Sb2Te3 [R-3m, #166], tetradymite structure, shear system (0001)[2-1-10], all other stresses relaxed to zero by r2SCAN+rVV10 → smallest antimony–tellurium separation at maximum stress between atoms that were neighbours at zero strain 3 Å, longest Sb-Te distance at maximum stress among pairs that are neighbours in the undeformed lattice 3.17 Å